{"formula": "TaSi2", "sg": "Pnma", "xc": "r2SCAN", "density [g/cc]": 8.620, "mean NN distance [Å]": 2.515, "lattice constant a [Å]": 6.225, "lattice constant b [Å]": 3.327, "c-axis lattice parameter [Å]": 8.823, "mean bond length at the Si site for 12-fold coordination [Å]": 2.827, "experiment": "TaSi2 (C40, P6222): density = 9.1 g/cm³"}
{"formula": "tetragonal ordered Si0.5Ge0.5O2", "sg": "I-4", "case": "3/3 SL", "xc": "G0W0+BSE", "lowest direct exciton binding energy [eV]": 1.642, "optical gap (lowest bright exciton) [eV]": 6.329, "refractive index at λ = 589 nm from the Bethe–Salpeter equation": 1.556}